We ran GFN1-xTB (tight binding) on InGa3Al2P6 [Cm, monoclinic] and found that its volume is 22.6 Å3/atom.

When Al4TeSeS2 [P3m1, trigonal] is calculated with PBE+D3(BJ), the bulk modulus B_0 is 32 GPa.

We ran r²SCAN on Al3As2Sb [P3m1] (remark: without LO-TO splitting) and found that its highest phonon wavenumber at q = 0 (without LO–TO splitting) is 374 cm-1.

When NbV2MoS6 [R3, rhombohedral] ((0001) in-plane biaxial strain of +1.5%) is calculated with BLYP (remark: doubtful: it relaxed to a cell whose proportions differ from the given one's by over 8%), the net spin moment is 0.30 μB/atom.

We ran GGA-PBEsol on Cu4Mn4PAs3 [Amm2, orthorhombic] (remark: not the ground state) and found that its electronic DOS in a window of about ±0.4 eV centered on the Fermi energy is 0.665 states/eV per atom, its electron spin polarization in an energy window around E_F is -12.10 % and its maximum site-projected spin moment is 2.756 Bohr magnetons.

We ran rev-vdW-DF2 on InPO3 [R3m, rhombohedral] (ε_[11-20] = -1.5%, uniaxial) and found that its volume is 11.8 Å3/atom.

When ZnHgF3 [R-3c, rhombohedral] is calculated with SevenNet-l3i5 (machine-learned potential), the volume is 13.9 Å3/atom.

When nickel disilicide [Fm-3m, cubic] ((001) in-plane biaxial strain of +0.75%) is calculated with GGA-PBE, the crystallographic density D_x is 4.711 g/cc, the ⟨d_NN⟩ is 2.360 Å, the minimum first-shell distance around Si is 2.360 Å, the maximum first-shell bond length around silicon is 2.360 Å and the lattice strain perpendicular to the (001) planes is -1.147 %. In the lab, unstrained NiSi2 (cubic, Fm-3m) shows a density of 4.83 g/cm³ (298 K).